First-principles data

DFT-LDA run on InGaAl3Sb5 (Cm) finished: calculated band gap E_g = 0.48 eV
DFT-LDA run on Ni2AuSn (Ama2), at 4 GPa finished: calculated band gap E_g = 0.00 eV